First-principles data

optB88-vdW gives a neutral silver vacancy (V(Ag)) in cubic AgNiMg2 (Fm-3m) (32-atom supercell) a density of states N(E) averaged over approximately EF ± 0.4 eV of 0.427 states/eV per atom.
optB88-vdW predicts that a neutral nickel-on-platinum antisite defect (Ni(Pt)) (site 2 of 4) in monoclinic Ni3Pt4TiSi8 (Pm) (relative to the pure elements, supercell of 32 atoms) (remark: doubtful: it includes the strain energy of another functional's geometry) has a formation enthalpy of 0.31 eV.
r2SCAN gives a neutral Al-on-Ag antisite in Mg3Ag2Al7 (R-3m) (48-atom cell) a density of states N(E) averaged over approximately EF ± 0.4 eV of 0.319 states/eV per atom.
r2SCAN gives a molybdenum dopant on a titanium site (Mo(Ti)) in monoclinic Au4Pd2Ti (C2/m) (1 out of 4) a ΔE_sub of 2.49 eV.
PET-OMat-S (machine-learned potential) gives a neutral selenium-on-sulfur antisite defect (Se(S)) (site 2 of 3) in trigonal W2Ta2S3Se5 (P3m1) (relative to the pure elements, supercell of 36 atoms) (remark: doubtful: it includes the strain energy of another functional's geometry) a formation enthalpy of 0.35 eV.
r2SCAN predicts that a (100)-oriented slab of Rh8Ru (around 8 Å thick, {110} surface in the parent cubic setting, substitutional Co on the outermost Rh sites) has a spin polarization around the Fermi energy of -16.17 % and a largest local magnetic moment (spin contribution) of 2.204 Bohr magnetons.
PBEsol+DMFT predicts that a (001)-oriented monoclinic Bi2RuNaO6 surface (P21/c) (thickness t = 16.0 Å) (remark: not the ground state) has a maximum PM-phase persistent d-shell moment of 2.347 Bohr magnetons and a largest instantaneous d-electron local moment of 2.657 Bohr magnetons.
HISS gives a (10-10)-oriented rhombohedral Cu2PtSc4Mg surface (R-3m) (thickness t = 6.7 Å) (remark: doubtful: it includes the strain energy of another functional's geometry) a surface energy per unit area of 1.43 J/m².
LDA predicts that a (11-20)-oriented rhombohedral Ge5Si4C surface (R3m) (thickness t = 3.8 Å) has a conduction band minimum below the vacuum level of 4.56 eV.
BLYP gives a (10-10)-oriented trigonal Bi2AgPt surface (P-3m1) (thickness t = 3.8 Å) (remark: doubtful: it includes the strain energy of another functional's geometry) a surface energy per unit area of 0.15 J/m².
rev-vdW-DF2 gives Ti substituting for Hf in HfZrSn (P31m) (1 in 9) (remark: doubtful: it includes the strain energy of another functional's geometry) a ΔE_sub of -0.02 eV.
r2SCAN+SOC gives hexagonal GaInSc4N2 (P-6m2) (remark: doubtful: it includes the strain energy of another functional's geometry) a ΔHf of -1.36 eV/atom.
AM05 gives Sc3GaAl2N6 (Pm) a calculated widest gap in the density of states around EF of 0.848 eV and a calculated HOMO-LUMO energy gap ΔEHL of 0.848 eV.
PBEsol+DMFT gives a (10-10)-oriented hexagonal Ga3RhSc3Si2 surface (P-62m) (thickness t = 5.7 Å) a calculated bandgap energy of 0.00 eV.
HSE06 gives trigonal Zn2Pt7 (P-31m) a Debye temperature ΘD from the average sound velocity of 271.6 K.
PBEsol predicts that ZnN6 (P1) (remark: doubtful: it relaxed to a cell whose proportions differ from the given one's by over 8%) has a calculated widest gap in the density of states around EF of 3.496 eV and a calculated HOMO-LUMO energy gap ΔEHL of 3.496 eV.
r2SCAN gives Co2TiSnO6 (R3) a ΔHf of -2.01 eV/atom.
PBEsol gives a neutral Rh vacancy (4-fold site) in La2Rh3GaSi4 (P-4m2) (30-atom cell, from the pure elements) a formation enthalpy of 1.64 eV.
PBEsol gives a (0001)-oriented rhombohedral W3Nb4 surface (R-3m) (thickness t = 6.5 Å) an electron work function of 4.18 eV.
vdW-DF predicts that a tellurium dopant on an arsenic site (Te(As)) (site 3 of 4) in triclinic GaIn6As7 (P1) (1 out of 14) has a calculated HOMO-LUMO energy gap ΔEHL of 0.000 eV.
PBEsol+DMFT predicts that Ni substituting for Pt in PtAuAgZn (P4mm) (1 in 8) has a maximum PM-phase persistent d-shell moment of 0.136 Bohr magnetons and a largest instantaneous d-electron local moment of 0.962 Bohr magnetons.
PBEsol gives orthorhombic Au2Cu3Pd3 (Cmmm) a ΔHf of -0.11 eV/atom.
WC predicts that trigonal MgBaO2 (P3121) has a calculated widest gap in the density of states around EF of 3.245 eV and a calculated HOMO-LUMO energy gap ΔEHL of 3.245 eV.
r2SCAN predicts that a neutral Pt vacancy in RhPtGe (F-43m) (24-atom cell) has a density of states N(E) averaged over approximately EF ± 0.4 eV of 0.383 states/eV per atom.